Simulation summary

## ordered GaAs₀.₈Sb₀.₂ in Cm, #8, uniaxial [010] strain of +3%
GGA-PBEsol results
length of lattice vector a: 13.49 angstrom
cell length b: 4.215 angstrom
c lattice constant: 9.947 angstrom
density: 5.234 g/cc
mean distance to the closest neighbouring atom: 2.482 angstrom
minimum first-shell coordination distance d_min of Sb: 2.614 angstrom